Calculated properties

- adsorbed WBr5 on W(110): detailed balance with unit sticking on RPBE//rev-vdW-DF2 (remark: the same calculation in rev-vdW-DF2 missed its lab check on binding energies; some starts fell apart, so it may be short-lived) common logarithm of the desorption rate coefficient k_des in s⁻¹ at 200 °C -22.5, common logarithm of the desorption rate coefficient k_des in s⁻¹ at 300 °C -15.5, common logarithm of the desorption rate coefficient k_des in s⁻¹ at 400 °C -10.6